First-principles data

PBEsol+D3(BJ) run on monoclinic NaLiH4O2BrI in Pm, at 4 GPa finished: computed lowest direct band-gap energy E_dir = 4.315 eV
HSE06 run on PbMg3SSe3 in Pmm2 finished: computed lowest direct band-gap energy E_dir = 2.357 eV
r²SCAN50+SOC run on CaTiO3 in Imma finished: computed lowest direct band-gap energy E_dir = 7.260 eV [lab value: CaTiO3 (orthorhombic perovskite, Pnma): smallest direct gap 3.5 eV (Gamma-Gamma, approximate)]
HISS run on orthorhombic Sc4In3N7 in Immm finished: computed lowest direct band-gap energy E_dir = 3.223 eV